According to DFT (r2SCAN), SnMgCu2Te4 (space group I-4, #82) has a bulk modulus B of 47 GPa.
At the hybrid DFT (HSE06) level, Mo6GaLi11O24 (space group P1, #1) shows a calculated E_gap of 3.55 eV.
At the hybrid DFT (HSE06) level, LuGaZrSn4O13 (space group C2/m) shows a cell volume per atom of 12.8 Å³ per atom.
According to DFT (r2SCAN), Pd2AsP2Se (space group P21212, #18) has an enthalpy of formation of -0.35 eV atom⁻¹.
At the hybrid DFT (HSE06) level, MgIn2TiB4O12 (space group R-3, #148) shows a cell volume per atom of 9.8 Å³ per atom.
According to DFT (r2SCAN), a Lu2NaSe3(0001) slab (space group P63/mmc, #194) has a vacuum work function of 1.51 eV.
According to DFT (r2SCAN), AlP (space group Pbam) has a total magnetic moment per atom of 0.00 μB per atom.
According to DFT (r2SCAN), Ti2PdAsTe2 (space group R-3m, #166) (remark: the magnetic order is undecided) has a total magnetic moment per atom of 0.00 μB per atom.
At the r2SCAN+rVV10 level, Ca4CdO5 (space group R-3m) shows a bulk modulus B of 126 GPa.
According to r2SCAN+rVV10, zinc-blende MgTe has a Wulff shape elongation of 1, a Wulff shape flatness of 1, a dominant facet family's share of the equilibrium crystal shape (ECS) area of 99 %, an average surface energy of the equilibrium crystal shape of 0.47 J/m², an E_form (5 nm NP) of -0.899 eV atom⁻¹ and a sphericity (Wulff construction) of 0.91.
At the DFT (r2SCAN) level, RuYCaSrO6 (space group Pc, #7) shows an enthalpy of formation of -2.72 eV atom⁻¹.
At the DFT (r2SCAN) level, rhombohedral perovskite AlPrO3 shows an enthalpy of formation of -3.58 eV atom⁻¹.
According to DFT (r2SCAN), Ga2PtIrLi4 (space group R3m, #160) has a calculated E_gap of 0.00 eV.
At the hybrid DFT (HSE06) level, BaAg2GeS4 (space group I-42m) shows a calculated E_gap of 1.67 eV. Experiment gives it a band gap of 2.12 eV (tetragonal).
According to r2SCAN+rVV10, a Sn2Zn2Sb3As(31-1) slab (space group C2, #5) has a surface energy of 0.63 J/m².
According to r2SCAN+rVV10, Nb3S4 (space group Pnnm, #58) has a cell volume per atom of 17.5 Å³ per atom.